Calculated properties

non-crystalline Al₂O₃ layer over a non-crystalline SiO₂ underlayer, O vacancy (charge 0; 0.6 Å into the amorphous Al2O3 from the interface; nearest its centre are Si at 1.5 Å, Al at 1.6 Å and O at 2.5 Å) in a stack by PBEsol on HSE06 geometries (remark: atoms' shifts narrowly missed their lab check; one small model of the interface) -> initial-state Al 2p binding-energy shift caused by the defect (one atom 3.6 Å from the defect's centre) -0.10 eV, initial-state Al 2p binding-energy shift caused by the defect (one atom 3.7 Å from the defect's centre, the lower in value of 2 sorts there) -0.14 eV, initial-state Al 2p binding-energy shift caused by the defect (one atom 3.7 Å from the defect's centre, the higher in value of 2 sorts there) 0.14 eV, initial-state O 1s binding-energy shift caused by the defect (one atom 3.8 Å from the defect's centre) 0.01 eV
non-crystalline HfO₂ layer over a non-crystalline Al₂O₃ underlayer, O vacancy (charge 0; 1.9 Å into the amorphous Al2O3 from the interface; nearest its centre are Al at 1.5 Å, Al at 1.8 Å and Al at 2.2 Å) in a stack by PBEsol on HSE06 geometries (remark: atoms' shifts narrowly missed their lab check; one small model of the interface) -> initial-state Al 2p binding-energy shift caused by the defect (one atom 1.5 Å from the defect's centre) -0.23 eV, initial-state Al 2p binding-energy shift caused by the defect (one atom 1.8 Å from the defect's centre) -0.23 eV, initial-state Al 2p binding-energy shift caused by the defect (one atom 2.2 Å from the defect's centre) 0.02 eV, initial-state O 1s binding-energy shift caused by the defect (one atom 2.3 Å from the defect's centre) 0.23 eV, initial-state Hf 4f binding-energy shift caused by the defect (one atom 2.4 Å from the defect's centre) -0.15 eV, initial-state O 1s binding-energy shift caused by the defect (one atom 2.4 Å from the defect's centre, the lower in value of 2 sorts there) 0.10 eV
GaN(0001)–Al₂O₃ interface structure, O vacancy (charge 0; 3.6 Å into the amorphous Al2O3 from the interface at the Ga face (0001) of GaN; nearest its centre are Al at 1.7 Å, Al at 1.7 Å and O at 2.2 Å) in a stack by PBEsol on HSE06 geometries (remark: atoms' shifts narrowly missed their lab check; one small model of the interface; the glass has partly ordered) -> initial-state Al 2p binding-energy shift caused by the defect (one atom 1.7 Å from the defect's centre, the lower in value of 2 sorts there) -0.16 eV, initial-state Al 2p binding-energy shift caused by the defect (one atom 1.7 Å from the defect's centre, the higher in value of 2 sorts there) 0.15 eV, initial-state O 1s binding-energy shift caused by the defect (one atom 2.2 Å from the defect's centre) 0.33 eV, initial-state Al 2p binding-energy shift caused by the defect (one atom 2.2 Å from the defect's centre) 0.08 eV, initial-state O 1s binding-energy shift caused by the defect (mean over 2 atoms 2.6 Å from the defect's centre) 0.06 eV, initial-state O 1s binding-energy shift caused by the defect (one atom 2.7 Å from the defect's centre) 0.27 eV
non-crystalline Al₂O₃ layer over a non-crystalline InGaZnO₄ underlayer, Cu on Ga's site with added H (charge 0; spin moment 1 μB; 1.6 Å into the amorphous InGaZnO4 from the interface; nearest its centre are O at 1.0 Å, H at 1.3 Å and Cu at 1.3 Å) in a stack by PBEsol on HSE06 geometries (remark: atoms' shifts narrowly missed their lab check; one small model of the interface) -> initial-state Al 2p binding-energy shift caused by the defect (one atom 2.8 Å from the defect's centre) 0.23 eV, initial-state O 1s binding-energy shift caused by the defect (one atom 2.9 Å from the defect's centre) -0.05 eV, initial-state O 1s binding-energy shift caused by the defect (one atom 3.0 Å from the defect's centre) -0.11 eV, initial-state In 3d binding-energy shift caused by the defect (one atom 3.1 Å from the defect's centre) -0.05 eV, initial-state O 1s binding-energy shift caused by the defect (one atom 3.1 Å from the defect's centre) 0.01 eV, initial-state Ga 2p binding-energy shift caused by the defect (one atom 3.1 Å from the defect's centre) -0.17 eV
Al₂O₃/In₀.₅Ga₀.₅As(001) stack (cation-terminated substrate), O vacancy (charge +2; 5.8 Å into the amorphous Al2O3 from the interface; nearest its centre are Al at 2.1 Å, O at 2.5 Å and O at 2.5 Å) in a stack by PBEsol on HSE06 geometries (remark: atoms' shifts narrowly missed their lab check; one small model of the interface; the alloy is an ordered stand-in; atoms move off their sites) -> initial-state Al 2p binding-energy shift caused by the defect (one atom 3.5 Å from the defect's centre) 0.74 eV, initial-state O 1s binding-energy shift caused by the defect (one atom 3.6 Å from the defect's centre) 0.59 eV, initial-state Al 2p binding-energy shift caused by the defect (one atom 3.8 Å from the defect's centre) 0.62 eV, initial-state O 1s binding-energy shift caused by the defect (one atom 3.9 Å from the defect's centre, the lower in value of 2 sorts there) 0.92 eV, initial-state O 1s binding-energy shift caused by the defect (one atom 3.9 Å from the defect's centre, the higher in value of 2 sorts there) 1.37 eV
non-crystalline Al₂O₃ layer over a non-crystalline InGaZn₄O₇ underlayer, O vacancy (charge +2; 5.1 Å into the amorphous Al2O3 from the interface; nearest its centre are Al at 1.8 Å, O at 1.9 Å and O at 2.1 Å) in a stack by PBEsol on HSE06 geometries (remark: atoms' shifts narrowly missed their lab check; one small model of the interface; includes a wider rearrangement of the stack) -> initial-state Al 2p binding-energy shift caused by the defect (one atom 3.5 Å from the defect's centre) 0.91 eV, initial-state O 1s binding-energy shift caused by the defect (one atom 3.5 Å from the defect's centre) 0.58 eV, initial-state Al 2p binding-energy shift caused by the defect (one atom 3.6 Å from the defect's centre) 1.17 eV, initial-state O 1s binding-energy shift caused by the defect (one atom 3.6 Å from the defect's centre) 0.70 eV, initial-state Al 2p binding-energy shift caused by the defect (one atom 3.7 Å from the defect's centre) 0.83 eV